First-principles data

KSb4F13 (space group #82) was studied in r2SCAN, where its theoretical density equals 4.42 g/cm3, its energy above the lowest-energy combination of other phases equals -11 meV atom⁻¹ and its cohesive energy equals 3.83 eV atom⁻¹. In experiments on it, the density is 4.32 g/cm³ (measured density).
ReOsIr2 (space group #51) (no spin) was studied in r2SCAN, where its theoretical density equals 22.26 g/cm3, its cohesive energy equals 7.63 eV atom⁻¹ and its N(E_F) equals 0.69 per eV per atom.
LaEuN2 (space group #166) was studied in r2SCAN, where its theoretical density equals 7.61 g/cm3, its energy above the lowest-energy combination of other phases equals 32 meV atom⁻¹, its cohesive energy equals 5.20 eV atom⁻¹ and its N(E_F) equals 0.81 per eV per atom.
YbPtAl (space group #62) was studied in r2SCAN, where its theoretical density equals 11.31 g/cm3, its energy above the lowest-energy combination of other phases equals -57 meV atom⁻¹, its cohesive energy equals 4.93 eV atom⁻¹ and its N(E_F) equals 0.93 per eV per atom.
Lu4Mg8H (space group #8) (no spin) was studied in r2SCAN, where its theoretical density equals 4.99 g/cm3, its cohesive energy equals 2.65 eV atom⁻¹ and its N(E_F) equals 0.74 per eV per atom.
C15 LaRh2 (space group Fd-3m) was studied in PBE, where its theoretical density equals 10.04 g/cm3, its energy above the lowest-energy combination of other phases equals -100 meV atom⁻¹, its cohesive energy equals 5.91 eV atom⁻¹ and its N(E_F) equals 0.45 per eV per atom.
Within r2SCAN, Li3Ba4SiP2 (space group Pm) is found to have a theoretical density of 3.42 g/cm3 and a cohesive energy of 3.21 eV atom⁻¹.
Within r²SCAN+rVV10, Li3AgRe4O8F16 (space group #1) is found to have a theoretical density of 5.29 g/cm3, an energy above the lowest-energy combination of other phases of 15 meV atom⁻¹ and a cohesive energy of 4.66 eV atom⁻¹.
Within r²SCAN+rVV10, KSi3P3 (space group #31) is found to have a theoretical density of 2.19 g/cm3, an energy above the lowest-energy combination of other phases of 29 meV atom⁻¹ and a cohesive energy of 4.07 eV atom⁻¹.
TaSiAs (space group #129) was studied in r²SCAN+rVV10, where its theoretical density equals 9.84 g/cm3, its energy above the lowest-energy combination of other phases equals -50 meV atom⁻¹, its cohesive energy equals 5.98 eV atom⁻¹ and its N(E_F) equals 0.24 per eV per atom.
Within r2SCAN, DyThAsS2 (space group #62) is found to have a theoretical density of 7.48 g/cm3 and an energy above the lowest-energy combination of other phases of 84 meV atom⁻¹.
LaCo2B2C (space group #139) was studied in r2SCAN, where its theoretical density equals 6.85 g/cm3, its energy above the lowest-energy combination of other phases equals 111 meV atom⁻¹, its cohesive energy equals 5.85 eV atom⁻¹ and its N(E_F) equals 0.35 per eV per atom.
ErNiBC (space group #129) was studied in r2SCAN, where its theoretical density equals 8.82 g/cm3, its energy above the lowest-energy combination of other phases equals -58 meV atom⁻¹ and its N(E_F) equals 0.17 per eV per atom.
Within r2SCAN, KCdP (space group P4/nmm) is found to have a theoretical density of 3.91 g/cm3, an energy above the lowest-energy combination of other phases of -92 meV atom⁻¹ and a cohesive energy of 2.25 eV atom⁻¹.
LiPO3 (space group Cc) was studied in r²SCAN+rVV10, where its theoretical density equals 2.11 g/cm3 and its cohesive energy equals 5.20 eV atom⁻¹. When LiPO3 (monoclinic, P2/c) is measured, the density is 2.461 g/cm³.
Ca3Ni7B2 (space group R-3m) was studied in r2SCAN, where its theoretical density equals 5.79 g/cm3, its cohesive energy equals 4.58 eV atom⁻¹ and its N(E_F) equals 0.21 per eV per atom.